First-principles data

- Ti6PtIn [Pm-3]: PBEsol (remark: without LO-TO splitting) maximum zone-center phonon frequency (no LO-TO splitting) 309 1/cm
- CAl4Br6O [No. 160]: SevenNet-0+D3(BJ) (machine-learned potential) (remark: without LO-TO splitting) maximum zone-center phonon frequency (no LO-TO splitting) 2182 1/cm